At the r²SCAN+U level, monoclinic NaPuO₅As (C2/c) shows a Pu 6d orbital occupancy per atom of 1.4, an occupied Pu 6d band center relative to the valence band maximum of -4.05 eV, a Pu 5f orbital occupancy per atom of 4.8, an occupied Pu 5f band center relative to the valence band maximum of -1.41 eV, an As 4s orbital occupancy per atom of 0.5 and an occupied As 4s band center relative to the valence band maximum of -9.35 eV. At the r²SCAN+U+rVV10 shifted to the HSE06 gap level, monoclinic MnMgRbCl₅ (C2/c) shows a real part of the refractive index at 589 nm with the electric field 8° off the a axis of 1.67, a b-axis refractive index at 589 nm of 1.69 and a RI at 589 nm (close to the ab-plane normal) of 1.70. According to r²SCAN+rVV10 shifted to the HSE06 gap, tetragonal AlMg₂AgSe₄ (I4̄2m) has a static refractive index n(0) of 2.25, an ε_∞ of 5.05, an optical constant n at 589 nm of 2.36, a long-wavelength refractive-index anisotropy of 0.039, an optical birefringence at 589 nm of 0.046 and a ν_d of 14. At the r²SCAN+rVV10 shifted to the HSE06 gap level, cubic CdNa₆Br₆Cl₂ (Fm3̄m) shows a static refractive index n(0) of 1.72, an ε_∞ of 2.96, an optical constant n at 589 nm of 1.75, a ν_d of 34, an E_onset (direct absorption, α = 1/μm) of 4.87 eV and a calculated energy difference ΔE (absorption onset minus band gap) of 0.29 eV.